Calculated properties

| Formula | Functional | Remark | Activation energy from the adsorbed reactant [eV] | Apparent activation barrier, referenced to the gas-phase reactant [eV] |
|---|---|---|---|---|
| the reaction RhCp(CO)2* → Rh(cyclo[CCHCHCHCH])(CO)2* + H* on Al/Rh-terminated RhAl(110) | rev-vdW-DF2 | this method missed its lab check | 0.75 | -1.89 |